| crystal | space group | functional | birefringence at 589 nm, if that lies below the direct gap | refractive index at 589 nm, if that lies below the direct gap |
|---|---|---|---|---|
| Sr2AuO3 | C2/m, #12 | r2SCAN with independent particles and HSE06's gap, at 589 nm | 1.720 | 2.95 |
| c-boron nitride | - | r2SCAN with independent particles and HSE06's gap, at 589 nm | 0.000 | 2.06 |
| K2Ag2US4 | C2/m, #12 | r2SCAN with independent particles and HSE06's gap, at 589 nm | 0.254 | 2.34 |
| Tl4MgNb2O8 | P-31m, #162 | r2SCAN with independent particles and HSE06's gap, at 589 nm | 0.012 | 2.18 |
| Ba2CuWO6 | I4/mmm, #139 | r2SCAN+U with independent particles and r2SCAN+U's gap, at 589 nm | 0.454 | 2.60 |
| molybdenum triiodide | Pmmn, #59 | r2SCAN+rVV10 with independent particles and HSE06's gap, at 589 nm | 0.440 | 2.69 |
| mercuric sulfate | Cmcm, #63 | r2SCAN with independent particles and G0W0's gap, at 589 nm | 0.049 | 1.73 |
| InWO4 | C2/m, #12 | r2SCAN with independent particles and G0W0's gap, at 589 nm | 0.625 | 2.48 |
| KNbO2 | P63/mmc, #194 | r2SCAN with independent particles and HSE06's gap, at 589 nm | 1.357 | 3.15 |
| CaMg2P2 | P-3m1, #164 | r2SCAN with independent particles and G0W0's gap, at 589 nm | 0.060 | 2.72 |
| rubidium niobate | P4mm, #99 | r2SCAN with independent particles and HSE06's gap, at 589 nm | 0.155 | 2.25 |
| tungsten disulfide | P63/mmc, #194 | r2SCAN with independent particles and HSE06's gap, at 589 nm | 0.992 | 3.86 |
| Si3F10 | P21 | r2SCAN with independent particles and HSE06's gap, at 589 nm | 0.025 | 1.30 |
| K4BaU3O12 | Fmm2, #42 | r2SCAN+rVV10 with independent particles and HSE06's gap, at 589 nm | 0.023 | 1.90 |
| Ge2O3Se | C2, #5 | r2SCAN with independent particles and HSE06's gap, at 589 nm | 0.331 | 1.97 |
| zinc-blende boron arsenide | - | r2SCAN with independent particles and G0W0's gap, at 589 nm | 0.000 | 3.01 |